At the r²SCAN level, a (001) slab of monoclinic Ni5Fe2 [C2/c] (12.7 Å thick film) shows an average nearest-neighbor distance of 2.407 Å, a film thickness (nucleus to nucleus) of 12.05 Å and a min. internuclear distance of 2.317 Å.
According to HSEsol, the point defect Va(Si)× (site 3 of 5) in monoclinic ordered W0.8Mo0.2GeSi [Cm] (supercell size: 30 atoms) has a DOS within ~0.4 eV of EF of 0.285 states/eV per atom.
According to HSE06, the point defect O(i)× in tetragonal ordered SrZn2Ge0.5Si1.5 [P-4m2] (30 atoms per supercell, pure elements as reference) (remark: doubtful: it includes the strain energy of another functional's geometry) has a formation enthalpy of -3.01 eV.
At the r²SCAN level, hexagonal Hf4C2AsSe [P-6m2] shows a formation energy from the elements of -1.24 eV atom⁻¹.
At the HSE06 level, tetragonal Zn2GeO4 [I-42d] shows a calculated bandgap energy of 3.86 eV. As measured, Zn2GeO4 (R-3) has a band gap of 4.68 eV.
According to r2SCAN+SOC, the point defect Va(N)× (site 5 of 6) in trigonal Ti4ZrHfN6 [P3m1] (48 atoms per supercell, pure elements as reference) (remark: doubtful: it includes the strain energy of another functional's geometry) has a formation enthalpy of 3.01 eV.
According to HISS, a (110) slab of monoclinic AgCaSr [C2/m] (16.1 Å thick film) has a work function Φ of 2.56 eV.
At the HSE06 level, the point defect Va(Si)× (site 2 of 2) in tetragonal NbSi4C5 [I-4m2] (supercell size: 50 atoms) shows a DOS within ~0.4 eV of EF of 0.173 states/eV per atom.